Computed values

When the (010) face of Mg3Se2Te [#9] (6.5 Å thick film) is calculated with r2SCAN+rVV10, the calculated smallest direct gap is 2.981 eV. When Co6GaInSc4 [#164] is calculated with SOGGA (remark: doubtful), the density of states within about 0.4 eV of the Fermi level is 1.149 states/eV per atom, the spin polarisation near the Fermi level is -23.34 % and the largest spin moment on one atom is 0.343 μB. We ran BEEF-vdW on PS2Zr2 [#166] and found that its lowest optical phonon at the zone centre (negative if imaginary) is 94.45 cm⁻¹. When the (001) face of F6ReSr [#225] (13.0 Å thick film) is calculated with DFT-PBEsol, the ionization energy is 5.13 eV. When B substituting for Al in B2 CoAl [Pm-3m] (12.5% B) is calculated with DFT-HSE06 (remark: doubtful: the k-mesh, or the interpolation on it, may be too coarse), the density of states within about 0.4 eV of the Fermi level is 0.264 states/eV per atom. When Co2WGe2 [Fmmm] is calculated with DFT (LDA), the volume is 13.0 Å³ per atom. When the (010) face of AlAu3In [#11] (4.3 Å thick film) is calculated with DFT-r2SCAN, the surface energy is 0.82 J/m². We ran DFT-HSE06 on the (11-20) surface of Ni2AuSn4 [R-3m] (8.4 Å film) and found that its calculated band gap is 0.00 eV. We ran DFT-PBEsol on the (110) face of GaNiPtRh [#216] (8.4 Å thick film) and found that its work function is 5.04 eV. We ran DFT-r2SCAN on the (10-11) face of Cu6Pt [#148] (12.9 Å thick film) and found that its surface energy is 1.82 J/m². We ran DFT-HSE06 on Ca5N2SSe [#8] and found that its volume is 21.3 Å³ per atom. We ran DFT-r2SCAN on neutral antisite S on the Hg sublattice in Cd2HgMgS4 [#156] (32 atoms per supercell, pure elements as reference) (remark: doubtful) and found that its formation energy is 1.61 eV.